First-principles data

AM05 gives tetragonal ordered GaTe0.5S0.5 (P4/mmm, No. 123) (at 1 GPa) a density of states within about 0.2 eV of the Fermi level of 0.315 states/eV per atom and a mean Fermi velocity of 9.483 10⁵ m/s.
r2SCAN gives CoPdSi2 (P21) (+1% biaxial strain in the (100) plane) a density of states within about 0.2 eV of the Fermi level of 0.405 states/eV per atom, an energy relative to the unstrained cell of 1.649 meV/atom and a mean in-plane stress, positive in tension of 2.175 GPa.